{"formula": "RhCa2Sb2", "sg": "C2/m, No. 12", "case": "121Sb Mössbauer spectroscopy", "xc": "r²SCAN+rVV10", "site-averaged isomer shift δIS (rel. to InSb) [mm/s]": 1.07}